Simulation summary

Calculations on B₂NAs in P4̄m2, no. 115 (biaxial ε∥ = +1%, (100) plane) with DFT (PBEsol) yield a transverse acoustic velocity vT in polycrystalline form of 5.931 km/s and a Debye characteristic temperature from elastic data of 912.9 K.
With DFT (PBEsol), we obtain for Zr₂AlN in P6₃/mmc, no. 194 a volume per atom of 16.1 Å³ per atom.